When diffusion of Si along the Σ3 (112) symmetric tilt grain boundary with a [1-10] tilt axis in bcc W is calculated with PBEsol (remark: the same calculation in r2SCAN missed its lab check), the energy of the substitutional Si above the most stable state of Si there is 0.00 eV and the energy of the pair of substitutional Si and a vacancy on W sites above the most stable state of Si there is 2.72 eV.

When Si diffusion along the Σ3(111)[1-10] symmetric tilt GB in fcc Cu is calculated with PBEsol (remark: the same calculation in r2SCAN missed its lab check), the energy of the substitutional Si above the most stable state of Si there is 0.00 eV and the energy of the pair of substitutional Si and a vacancy on Cu sites above the most stable state of Si there is 1.14 eV.